First-principles data

[DFT (PBEsol)] Sr2TiSnO6 (I4/m), (100) surface, 8.5 Å film (remark: doubtful: it includes the strain energy of another functional's geometry): surface energy = 1.14 J m-2
[r2SCAN meta-GGA] CuYAs2 (#129), (100) facet, 3.9 Å thick layer: surface energy = 1.02 J m-2
[PBEsol+D3(BJ)] CuLiCl2 (#156), (11-20) facet, 3.9 Å thick layer (remark: doubtful: it includes the strain energy of another functional's geometry): surface energy = 0.44 J m-2
[PET-OMAD-S (machine-learned potential)] Ca2Ge2Se3Te3 (Cm), (010) surface, 9.6 Å film: surface energy = 0.27 J m-2
[DFT (PBE)] TiHfGeSi3 (#5), (100) facet, 6.5 Å thick layer (remark: doubtful: it includes the strain energy of another functional's geometry): surface energy = 1.68 J m-2
[PET-OMat-S+D3(BJ) (machine-learned potential)] HgCdTe2 (#31), (100) facet, 6.9 Å thick layer: surface energy = 0.29 J m-2
[PET-OMAD-S (machine-learned potential)] hexagonal sodium bismuthide (#194), (0001) facet, 14.4 Å thick layer: surface energy = 0.25 J m-2
[MACE-MPA-0 (machine-learned potential)] TiIrO4 (Cmmm), (100) surface, 6.4 Å film: surface energy = 0.92 J m-2
[PET-OMat-S (machine-learned potential)] Ru2VTa (#123), (110) facet, 10.3 Å thick layer: surface energy = 2.57 J m-2
[vdW-DF2] HgCd2ZnO4 (P3m1), (11-20) surface, 8.7 Å film (remark: doubtful: it includes the strain energy of another functional's geometry): surface energy = 0.80 J m-2
[DFT (PBEsol)] rutile-type ruthenium oxide, (001) facet, 7.7 Å thick layer: surface energy = 2.02 J m-2
[r2SCAN meta-GGA] IrWO4 (#65), (100) facet, 6.5 Å thick layer (remark: doubtful: it includes the strain energy of another functional's geometry): surface energy = 1.68 J m-2
[PBE+D3(BJ)] In2PAs (R3m), (11-20) surface, 8.5 Å film (remark: doubtful: it includes the strain energy of another functional's geometry): surface energy = 0.72 J m-2
[DFT-LDA] HCdOCl (#186), (11-20) facet, 9.1 Å thick layer (remark: doubtful: it includes the strain energy of another functional's geometry): surface energy = 0.57 J m-2
[DFT (PBEsol)] RbGdSe2 (R-3m), (11-20) surface, 8.4 Å film: surface energy = 0.56 J m-2
[DFT-LDA] sinoite (disilicon dinitride oxide), (010) facet, 11.0 Å thick layer: surface energy = 2.36 J m-2
[DFT (PBEsol)] AlCo2Ta (#123), (110) facet, 9.8 Å thick layer: surface energy = 2.62 J m-2
[PW91] NaKI2 (#166), (11-20) facet, 4.7 Å thick layer (remark: doubtful: it includes the strain energy of another functional's geometry): surface energy = 0.17 J m-2
[DFT (PBE)] Pt (Fm-3m), (110) surface, 8.4 Å film: surface energy = 1.92 J m-2; vs measured: Pt (Fm-3m): mean surface energy 2.28 J/m² (at the melting point)
[r2SCAN meta-GGA] ZnMgO2 (#12), (010) facet, 7.5 Å thick layer: surface energy = 2.09 J m-2
[DFT (PBEsol)] GeSnSSe (#160), (11-20) facet, 8.0 Å thick layer: surface energy = 0.27 J m-2
[PET-OMat-S (machine-learned potential)] TiSi (Cmmm), (100) surface, 3.7 Å film: surface energy = 1.53 J m-2
[MACE-MPA-0 (machine-learned potential)] rock salt cesium bromide, (001) facet, 7.2 Å thick layer: surface energy = 0.10 J m-2
[r2SCAN+D3(BJ)] Li2ClF (#123), (110) facet, 4.8 Å thick layer (remark: doubtful: it includes the strain energy of another functional's geometry): surface energy = 0.13 J m-2